DFT results

Compound  System  Method  Remark  Result
CaHfO3 perovskite  P21/c film in (111) orientation, strained -2% along both in-plane directions, a ≤ b ≤ c in the pseudocubic basis  PBEsol on r2SCAN+rVV10 geometries  not checked against measurements  average a-axis dynamical effective charge of calcium 2.35 e; site-averaged b-axis Born effective charge of calcium 2.45 e; mean Z*_cc(Ca) 2.45 e; average a-axis dynamical effective charge of hafnium 5.56 e; site-averaged b-axis Born effective charge of hafnium 5.63 e; mean Z*_cc(Hf) 5.63 e
perovskite-type CaTiO3 in which magnesium replaces 1 of the titanium atoms and lanthanum replaces 2 of the calcium atoms in 8 formula units  most stable configuration found, fully relaxed, P1 symmetry, pseudocubic a ≤ b ≤ c  PBEsol on r2SCAN+rVV10 geometries  not checked against measurements  average a-axis dynamical effective charge of calcium 2.45 e; site-averaged b-axis Born effective charge of calcium 2.62 e; mean Z*_cc(Ca) 2.48 e; average a-axis dynamical effective charge of lanthanum 4.28 e; site-averaged b-axis Born effective charge of lanthanum 3.91 e; mean Z*_cc(La) 4.22 e
Ca3Sn2O7 member of the Ruddlesden-Popper homologous series  fully relaxed, space group Cmc2_1, axes of the ideal Ruddlesden-Popper cell with a ≤ b  PBEsol on r2SCAN+rVV10 geometries  not checked against measurements  average a-axis dynamical effective charge of calcium 2.37 e; site-averaged b-axis Born effective charge of calcium 2.37 e; mean Z*_cc(Ca) 2.47 e; average a-axis dynamical effective charge of tin 4.23 e; site-averaged b-axis Born effective charge of tin 4.23 e; mean Z*_cc(Sn) 3.80 e
rock-salt MgO supercell with 2 of its 16 Mg atoms replaced by Ca  one quasi-random cell, stress-free, space group Fmmm, pseudocubic axes a ≤ b ≤ c  PBEsol on r2SCAN+rVV10 geometries  not checked against measurements  average a-axis dynamical effective charge of calcium 2.31 e; site-averaged b-axis Born effective charge of calcium 2.31 e; mean Z*_cc(Ca) 2.28 e; average a-axis dynamical effective charge of magnesium 1.99 e; site-averaged b-axis Born effective charge of magnesium 1.99 e; mean Z*_cc(Mg) 2.00 e
rutile-type TiO2 with 1 Ca and 2 Ta substituted on the Ti sublattice per 16-formula-unit cell  stress-free P1 cell, most stable atomic arrangement found, axes from the ideal rutile unit cell (a ≤ b)  PBEsol on r2SCAN+rVV10 geometries  not checked against measurements; the rutile cell can't hold a distortion that may lower it  average a-axis dynamical effective charge of calcium 2.79 e; site-averaged b-axis Born effective charge of calcium 2.79 e; mean Z*_cc(Ca) 2.93 e; average a-axis dynamical effective charge of titanium 6.02 e; site-averaged b-axis Born effective charge of titanium 5.97 e; mean Z*_cc(Ti) 7.30 e
perovskite CaTiO3 with 2 interstitial H and 1 Ca vacancy in 8 formula units  lowest arrangement found, stress-free, space group P1, pseudocubic axes a ≤ b ≤ c  PBEsol on r2SCAN+rVV10 geometries  not checked against measurements  average a-axis dynamical effective charge of calcium 2.41 e; site-averaged b-axis Born effective charge of calcium 2.43 e; mean Z*_cc(Ca) 2.49 e; average a-axis dynamical effective charge of titanium 6.72 e; site-averaged b-axis Born effective charge of titanium 6.47 e; mean Z*_cc(Ti) 6.08 e
perovskite CaTiO3 with 1 Sc for Ti and 1 F for O in 8 formula units  lowest arrangement found, stress-free, space group P1, pseudocubic axes a ≤ b ≤ c  PBEsol on r2SCAN+rVV10 geometries  not checked against measurements  average a-axis dynamical effective charge of calcium 2.39 e; site-averaged b-axis Born effective charge of calcium 2.42 e; mean Z*_cc(Ca) 2.50 e; average a-axis dynamical effective charge of titanium 6.62 e; site-averaged b-axis Born effective charge of titanium 6.62 e; mean Z*_cc(Ti) 6.32 e